{"formula": "HfTiNb14", "sg": "Cmmm", "xc": "r²SCAN", "Hf 5d contribution to N(E_F) in states per eV per Hf atom": 1.16, "Ti 3d contribution to N(E_F) in states per eV per Ti atom": 1.74, "Nb 4d contribution to N(E_F) in states per eV per Nb atom": 1.21}
{"formula": "rhombohedral Al1 Au4 Ca1 Sc2", "sg": "R-3m", "xc": "r²SCAN", "Ca 3d contribution to N(E_F) in states per eV per Ca atom": 0.21, "Sc 3d contribution to N(E_F) in states per eV per Sc atom": 0.76, "Au 5d contribution to N(E_F) in states per eV per Au atom": 0.065, "Al 3p contribution to N(E_F) in states per eV per Al atom": 0.36}
{"formula": "Zr6IrCu5", "sg": "Cmmm", "xc": "r²SCAN", "Zr 4d contribution to N(E_F) in states per eV per Zr atom": 1.24, "Ir 5d contribution to N(E_F) in states per eV per Ir atom": 0.22, "Cu 3d contribution to N(E_F) in states per eV per Cu atom": 0.20}
{"formula": "tetragonal Co2 Nb2 Pt1", "sg": "P4/mbm", "xc": "r²SCAN", "Nb 4d contribution to N(E_F) in states per eV per Nb atom": 0.41, "Co 3d contribution to N(E_F) in states per eV per Co atom": 0.43, "Pt 5d contribution to N(E_F) in states per eV per Pt atom": 0.21}
{"formula": "rhombohedral Al1 Ba1 F6", "sg": "R-3m", "xc": "r²SCAN", "Ba 5d contribution to N(E_F) in states per eV per Ba atom": 0.012, "Al 3p contribution to N(E_F) in states per eV per Al atom": 0.004, "F 2p contribution to N(E_F) in states per eV per F atom": 0.60}
{"formula": "tetragonal Ag3 As4 Mg1 Sr2", "sg": "P-4m2", "xc": "r²SCAN", "Sr 4d contribution to N(E_F) in states per eV per Sr atom": 0.074, "Ag 4d contribution to N(E_F) in states per eV per Ag atom": 0.048, "As 4s contribution to N(E_F) in states per eV per As atom": 0.018, "As 4p contribution to N(E_F) in states per eV per As atom": 0.22}
{"formula": "monoclinic As1 La4 S2 Si1", "sg": "P2/m", "xc": "r²SCAN+rVV10", "La 5d contribution to N(E_F) in states per eV per La atom": 0.38, "La 4f contribution to N(E_F) in states per eV per La atom": 0.058, "Si 3p contribution to N(E_F) in states per eV per Si atom": 0.15, "As 4s contribution to N(E_F) in states per eV per As atom": 0.001, "As 4p contribution to N(E_F) in states per eV per As atom": 0.059, "S 3p contribution to N(E_F) in states per eV per S atom": 0.043}
{"formula": "rhombohedral Ni3 Rh1 Sc2", "sg": "R-3m", "xc": "r²SCAN", "Sc 3d contribution to N(E_F) in states per eV per Sc atom": 0.50, "Ni 3d contribution to N(E_F) in states per eV per Ni atom": 0.95, "Rh 4d contribution to N(E_F) in states per eV per Rh atom": 0.74}
{"formula": "hexagonal Dy5 Ni1 Pb3", "sg": "P63/mcm", "xc": "r²SCAN", "Dy 5d contribution to N(E_F) in states per eV per Dy atom": 1.02, "Ni 3d contribution to N(E_F) in states per eV per Ni atom": 0.42, "Pb 6s contribution to N(E_F) in states per eV per Pb atom": 0.017, "Pb 6p contribution to N(E_F) in states per eV per Pb atom": 0.22}
{"formula": "YbRu", "sg": "Pm-3m", "xc": "r²SCAN", "Yb 5d contribution to N(E_F) in states per eV per Yb atom": 0.40, "Yb 4f contribution to N(E_F) in states per eV per Yb atom": 1.53, "Ru 4d contribution to N(E_F) in states per eV per Ru atom": 0.94}
{"formula": "trigonal C2 Zr3", "sg": "P-3m1", "xc": "r²SCAN", "Zr 4d contribution to N(E_F) in states per eV per Zr atom": 0.55, "C 2p contribution to N(E_F) in states per eV per C atom": 0.061}
{"formula": "tetragonal Fe1 Mn6 N2 Zn1", "sg": "P4/mmm", "xc": "r²SCAN", "Mn 3d contribution to N(E_F) in states per eV per Mn atom": 0.45, "Fe 3d contribution to N(E_F) in states per eV per Fe atom": 0.60, "Zn 3d contribution to N(E_F) in states per eV per Zn atom": 0.010, "N 2p contribution to N(E_F) in states per eV per N atom": 0.063}
{"formula": "cubic In2 La1 Sc1", "sg": "Fm-3m", "xc": "r²SCAN", "La 5d contribution to N(E_F) in states per eV per La atom": 0.56, "La 4f contribution to N(E_F) in states per eV per La atom": 0.11, "Sc 3d contribution to N(E_F) in states per eV per Sc atom": 0.86, "In 5s contribution to N(E_F) in states per eV per In atom": 0.057, "In 5p contribution to N(E_F) in states per eV per In atom": 0.23}
{"formula": "rhombohedral Nb1 Ni8 Sc3", "sg": "R3m", "xc": "r²SCAN", "Sc 3d contribution to N(E_F) in states per eV per Sc atom": 0.51, "Nb 4d contribution to N(E_F) in states per eV per Nb atom": 1.26, "Ni 3d contribution to N(E_F) in states per eV per Ni atom": 0.66}
{"formula": "tetragonal Pd9 Sb1 Zn2", "sg": "P4/mmm", "xc": "r²SCAN", "Pd 4d contribution to N(E_F) in states per eV per Pd atom": 0.89, "Zn 3d contribution to N(E_F) in states per eV per Zn atom": 0.014, "Sb 5s contribution to N(E_F) in states per eV per Sb atom": 0.091, "Sb 5p contribution to N(E_F) in states per eV per Sb atom": 0.31}
{"formula": "tetragonal Ga2 Mg1 Rh2", "sg": "P4/mbm", "xc": "r²SCAN", "Rh 4d contribution to N(E_F) in states per eV per Rh atom": 0.35, "Ga 4s contribution to N(E_F) in states per eV per Ga atom": 0.022, "Ga 4p contribution to N(E_F) in states per eV per Ga atom": 0.23}
{"formula": "Zr2Cu3Ga4", "sg": "Cmce", "xc": "r²SCAN", "Zr 4d contribution to N(E_F) in states per eV per Zr atom": 0.71, "Cu 3d contribution to N(E_F) in states per eV per Cu atom": 0.098, "Ga 4s contribution to N(E_F) in states per eV per Ga atom": 0.022, "Ga 4p contribution to N(E_F) in states per eV per Ga atom": 0.22}
{"formula": "tetragonal B1 N1 Ru1 Y1", "sg": "P4/nmm", "xc": "r²SCAN", "Y 4d contribution to N(E_F) in states per eV per Y atom": 0.15, "Ru 4d contribution to N(E_F) in states per eV per Ru atom": 0.83, "B 2p contribution to N(E_F) in states per eV per B atom": 0.19, "N 2p contribution to N(E_F) in states per eV per N atom": 0.064}
{"formula": "rhombohedral Bi6 Ga1 O12", "sg": "R-3", "xc": "r²SCAN", "Bi 6s contribution to N(E_F) in states per eV per Bi atom": 0.38, "Bi 6p contribution to N(E_F) in states per eV per Bi atom": 0.077, "Ga 4s contribution to N(E_F) in states per eV per Ga atom": 0.003, "Ga 4p contribution to N(E_F) in states per eV per Ga atom": 0.023, "O 2p contribution to N(E_F) in states per eV per O atom": 0.63}
{"formula": "tetragonal Ag1 Nb2 Ni9", "sg": "P4/mmm", "xc": "r²SCAN", "Nb 4d contribution to N(E_F) in states per eV per Nb atom": 0.22, "Ni 3d contribution to N(E_F) in states per eV per Ni atom": 0.23, "Ag 4d contribution to N(E_F) in states per eV per Ag atom": 0.13}
{"formula": "hexagonal Br1 C1 Gd2", "sg": "P63/mmc", "xc": "r²SCAN", "Gd 5d contribution to N(E_F) in states per eV per Gd atom": 0.45, "Gd 4f contribution to N(E_F) in states per eV per Gd atom": 0.013, "C 2p contribution to N(E_F) in states per eV per C atom": 0.022, "Br 4p contribution to N(E_F) in states per eV per Br atom": 0.010}
{"formula": "orthorhombic Er1 Rh1 Si1", "sg": "Pnma", "xc": "r²SCAN", "Er 5d contribution to N(E_F) in states per eV per Er atom": 0.43, "Rh 4d contribution to N(E_F) in states per eV per Rh atom": 0.35, "Si 3p contribution to N(E_F) in states per eV per Si atom": 0.30}
{"formula": "Y2Cu3", "sg": "Cmcm", "xc": "r²SCAN", "Y 4d contribution to N(E_F) in states per eV per Y atom": 0.96, "Cu 3d contribution to N(E_F) in states per eV per Cu atom": 0.066}
{"formula": "orthorhombic Ge2 Nd3 Ru2", "sg": "Pbcm", "xc": "r²SCAN", "Nd 5d contribution to N(E_F) in states per eV per Nd atom": 0.31, "Ru 4d contribution to N(E_F) in states per eV per Ru atom": 0.40, "Ge 4s contribution to N(E_F) in states per eV per Ge atom": 0.016, "Ge 4p contribution to N(E_F) in states per eV per Ge atom": 0.22}
{"formula": "monoclinic Se6 V2 W1", "sg": "C2/m", "xc": "r²SCAN+rVV10", "V 3d contribution to N(E_F) in states per eV per V atom": 0.55, "W 5d contribution to N(E_F) in states per eV per W atom": 0.33, "Se 4p contribution to N(E_F) in states per eV per Se atom": 0.13}
{"formula": "Rb4NpF10", "sg": "I4/m", "xc": "r²SCAN+U", "Np 6d contribution to N(E_F) in states per eV per Np atom": 0.00, "Np 5f contribution to N(E_F) in states per eV per Np atom": 4.18, "F 2p contribution to N(E_F) in states per eV per F atom": 0.35}
{"formula": "Ba2AcPaN4", "sg": "P2/m", "xc": "r²SCAN", "Ba 5d contribution to N(E_F) in states per eV per Ba atom": 0.041, "Ac 6d contribution to N(E_F) in states per eV per Ac atom": 0.024, "Ac 5f contribution to N(E_F) in states per eV per Ac atom": 0.006, "Pa 6d contribution to N(E_F) in states per eV per Pa atom": 0.008, "Pa 5f contribution to N(E_F) in states per eV per Pa atom": 0.011, "N 2p contribution to N(E_F) in states per eV per N atom": 0.068}
{"formula": "Zr2Rh5Pt", "sg": "Pbam", "xc": "r²SCAN", "Zr 4d contribution to N(E_F) in states per eV per Zr atom": 0.40, "Rh 4d contribution to N(E_F) in states per eV per Rh atom": 0.63, "Pt 5d contribution to N(E_F) in states per eV per Pt atom": 0.33}
{"formula": "SrCu3S3", "sg": "P63/m", "xc": "r²SCAN", "Sr 4d contribution to N(E_F) in states per eV per Sr atom": 0.067, "Cu 3d contribution to N(E_F) in states per eV per Cu atom": 0.38, "S 3p contribution to N(E_F) in states per eV per S atom": 0.36}
{"formula": "tetragonal As3 Ga1 La2 Rh4", "sg": "P-4m2", "xc": "r²SCAN", "La 5d contribution to N(E_F) in states per eV per La atom": 0.67, "La 4f contribution to N(E_F) in states per eV per La atom": 0.085, "Rh 4d contribution to N(E_F) in states per eV per Rh atom": 0.70, "Ga 4s contribution to N(E_F) in states per eV per Ga atom": 0.055, "Ga 4p contribution to N(E_F) in states per eV per Ga atom": 0.53, "As 4s contribution to N(E_F) in states per eV per As atom": 0.019}
{"formula": "Tl3TeS3", "sg": "C2/m", "xc": "r²SCAN+rVV10", "Tl 6s contribution to N(E_F) in states per eV per Tl atom": 0.030, "Tl 6p contribution to N(E_F) in states per eV per Tl atom": 0.019, "Te 5s contribution to N(E_F) in states per eV per Te atom": 0.00, "Te 5p contribution to N(E_F) in states per eV per Te atom": 0.13, "S 3p contribution to N(E_F) in states per eV per S atom": 0.093}
{"formula": "orthorhombic As1 Bi2 La4 S1", "sg": "Imma", "xc": "r²SCAN+rVV10", "S 3p contribution to N(E_F) in states per eV per S atom": 0.041}